r²SCAN + T-matrix and Boltzmann transport gives H substituting for P (HP) in zincblende aluminum monophosphide (F-43m, cubic) (off-centre H configuration, q = +2, n_def = 1 × 10^20 cm^-3, phonon–electron scattering omitted) (remark: this method missed its lab check on dopants that give free carriers; the defect's scattering is probably a little low) a relative reduction in κph (300 K) of 61 % and a thermal resistivity increment ΔW (300 K) of 15 m K/kW.